[r2SCAN meta-GGA] Rb2TeSe4 [C2/m], neutral Se vacancy: M_tot(with vacancy) − M_tot(pristine) = 0.00 μB
[r2SCAN+U] Li2Cr3SbO8 [P63mc]: density = 4.93 g/cc, formation energy with respect to competing phases = -22 meV atom⁻¹
[r2SCAN+rVV10] LuCo3NiB [P6/mmm] (remark: the magnetic order is undecided): magnetic moment per atom = 0.54 μB/atom
[derived from HSE06, and from the study of self-trapping (r2SCAN, with the carrier's self-interaction removed), with any spin-orbit correction] BaZnO2 [P3121]: calculated bandgap with any SOC correction, minus the depth of the hole polaron level = 3.20 eV